Compound, Symmetry, Functional, Result
ZrNi4Au intermetallic, "F-43m, cubic", r2SCAN, DOS at the Fermi level (SOC included) 0.48 per eV per atom
CIU, "C2/m, monoclinic", r2SCAN+rVV10, DOS at the Fermi level (SOC included) 0.47 per eV per atom
bismuth zinc iron oxide Bi2ZnFeO6, "P4mm, tetragonal", r2SCAN+U, DOS at the Fermi level (SOC included) 0.08 per eV per atom
ruthenium copper antimonide Ru6Cu3Sb8, "P-3m1, trigonal", r2SCAN, DOS at the Fermi level (SOC included) 0.49 per eV per atom
MgPdPt, Pnma, r2SCAN, DOS at the Fermi level (SOC included) 0.37 per eV per atom
TiIr intermetallic, "P4/mmm, tetragonal", r2SCAN, DOS at the Fermi level (SOC included) 0.94 per eV per atom; binding energy per atom relative to free atoms (SOC included) 6.44 eV atom⁻¹
Mn3Au11, C2/m, r2SCAN, DOS at the Fermi level (SOC included) 0.30 per eV per atom
Y2Ir2In, C2/c, r2SCAN, DOS at the Fermi level (SOC included) 0.74 per eV per atom
tantalum cobalt boride TaCo2B3, "Pnma, orthorhombic", r2SCAN, DOS at the Fermi level (SOC included) 0.34 per eV per atom; binding energy per atom relative to free atoms (SOC included) 6.39 eV atom⁻¹
platinum copper germanide Pt4Cu5Ge, "P-1, triclinic", r2SCAN, DOS at the Fermi level (SOC included) 0.30 per eV per atom
strontium rhodium antimonide Sr5Rh2Sb, "I4/mcm, tetragonal", r2SCAN, DOS at the Fermi level (SOC included) 0.42 per eV per atom
thallium lanthanum chloride TlLa4Cl5, "C2/m, monoclinic", r2SCAN+rVV10, DOS at the Fermi level (SOC included) 0.09 per eV per atom